First-principles data

crystal	space group	case	method	result
monoclinic Ru3Pt2Ag	Cm	(001)-plane biaxial strain: +0.5%	r2SCAN meta-GGA	maximum first-shell Pt–neighbour separation r_max 2.849 Å; relative change in the (001) interplanar spacing -0.353 %
orthorhombic Ti2W2Co2NiPt	Cmmm	(001)-plane biaxial strain: +1%	r2SCAN meta-GGA	maximum first-shell Pt–neighbour separation r_max 2.799 Å; relative change in the (001) interplanar spacing -1.344 %
orthorhombic NiPt	Pmma	at 3 gigapascals	r2SCAN meta-GGA	maximum first-shell Pt–neighbour separation r_max 2.756 Å; change in cell volume -1.290 %
orthorhombic Ca2PtO4	Cmmm	-	HSE06 hybrid DFT	maximum first-shell Pt–neighbour separation r_max 2.051 Å
orthorhombic Mo2W2PdPt7	Pmm2	(001)-plane biaxial strain: -1.5%	r2SCAN meta-GGA	maximum first-shell Pt–neighbour separation r_max 2.853 Å; relative change in the (001) interplanar spacing 1.129 %
PtS2Cl6	P-1	at 1 GPa	r2SCAN+D3(BJ)	maximum first-shell Pt–neighbour separation r_max 2.307 Å; change in cell volume -5.384 %
orthorhombic Mo3PtB4	Pmmm	[100] axis strained uniaxially by +1%	r2SCAN meta-GGA	maximum first-shell Pt–neighbour separation r_max 2.354 Å; mean transverse normal strain -0.361 %
Ti3Co3NiPtAl2	Cm	-3.6% uniaxial strain along [010]	r2SCAN meta-GGA	maximum first-shell Pt–neighbour separation r_max 3.263 Å; mean transverse normal strain 1.190 %
orthorhombic Zr8Pt4Zn3Hg	Immm	(001)-plane biaxial strain: +1.5%	r2SCAN meta-GGA	maximum first-shell Pt–neighbour separation r_max 3.239 Å; relative change in the (001) interplanar spacing -1.833 %
triclinic CrPt4	P-1	(100)-plane biaxial strain: -2.4%	DFT (PBEsol)	maximum first-shell Pt–neighbour separation r_max 2.831 Å; relative change in the (100) interplanar spacing 2.590 %
orthorhombic PtSi4	Ccce	at 2.5 gigapascals	r2SCAN meta-GGA	maximum first-shell Pt–neighbour separation r_max 2.504 Å; change in cell volume -1.661 %
orthorhombic Mo3RuIrPt	Amm2	[001] axis strained uniaxially by -2.4%	r2SCAN meta-GGA	maximum first-shell Pt–neighbour separation r_max 2.797 Å; mean transverse normal strain 0.815 %
monoclinic PtTaF6	C2/m	(100)-plane biaxial strain: -2.4%	r2SCAN+rVV10	maximum first-shell Pt–neighbour separation r_max 2.158 Å
triclinic ordered PtS1.5Te0.5	P-1	-	DFT (PBEsol)	maximum first-shell Pt–neighbour separation r_max 2.636 Å
TiPtTe4	P2/m	at 1 GPa	r2SCAN+D3(BJ)	maximum first-shell Pt–neighbour separation r_max 2.741 Å; change in cell volume -2.658 %
orthorhombic Y4PtGa3	Imm2	at 2 gigapascals	r2SCAN meta-GGA	maximum first-shell Pt–neighbour separation r_max 3.027 Å; change in cell volume -2.383 %